compound, system, method, remark, "formation energy E_f with respect to gaseous CH4, SiH4 and H2 [eV]", change in adsorption energy relative to the clean surface (positive = weaker binding) [eV]
"SiH2CH3* on Si-terminated RhSi(011) (MnP prototype, b < a < c) at a preadsorbed Cl coverage of 8.8 nm⁻²", simulation cell of 1.58 nm² in the surface plane, optB88-vdW//rev-vdW-DF2, the same calculation in rev-vdW-DF2 missed its lab check on clean surfaces, -0.44, 0.49